DFT results

With DFT (PBEsol), we obtain for Ga4AlAs5 (I-4) a lattice constant a of 8.995 Å, a lattice constant c of 5.689 Å, a density of 4.909 g/cm³, a mean distance to the nearest neighbour of 2.462 Å and a shortest distance between two atoms of 2.459 Å. With DFT (PBEsol), we obtain for P substituting for O (site 8 of 9) in Pb3Zr2TiO9 (Pm) (11.1% P) a lattice constant a of 4.054 Å, a lattice constant b of 3.995 Å, a lattice constant c of 13.84 Å, a mean distance from the doped site to its 2 nearest neighbours of 2.770 Å and a change in volume per atom of 7.774 %.